| Crystal | Case | Functional | Remark | ⁶⁷Zn quadrupolar coupling constant C_Q [MHz] |
|---|---|---|---|---|
| low-density a-InGaZnO4 (ρ = 4.75 g/cm³) | Zn atom (bonded to 3 O at 1.81 to 2.01 Å), defect-free, quenched sample 8 | HSE06 on r2SCAN geometries | such values missed their lab check; a learned potential made the glass; the sign means little, as η is near 1 | -50.3 |